DFT results

Crystal  Case  Theory  Remark  Result
otherwise unpassivated Si(001)-(2×1)  reaction GeH3* → GeH2* + H* (decomposition of an adsorbed fragment; the group's H moves to a surface Si atom that is three or more bonds from its site, and its Ge atom bonds to a surface Si atom that is two bonds from its site) at the two atoms of one dimer (Ge-GeH3 and Ge-H), 2.36 nm² supercell  r2SCAN+rVV10  a bare dimer is flat rather than buckled in some state; a structure isn't fully relaxed  zero-point vibrational energy correction to the barrier height -0.11 eV
OH-terminated α-cristobalite SiO2(101), 4.9 single SiOH/nm²  reaction O-GaMe2* + H2O → O-GaMe(OH)* + CH4 (co-reactant's ligand exchange; following O-H* + GaMe3 → O-GaMe2* + CH4; the grafted Ga is bonded to one O and one OH of the surface), 1.63 nm² supercell  r2SCAN+rVV10  -  change in activation energy on including ZPE, with the adsorbed state as the initial state -0.14 eV; zero-point vibrational contribution to the energy of the activated complex, relative to the separated reactants -0.04 eV; ΔZPE_ads before reaction 0.10 eV; ZPE correction to the reaction energy, separated reactants → separated products 0.04 eV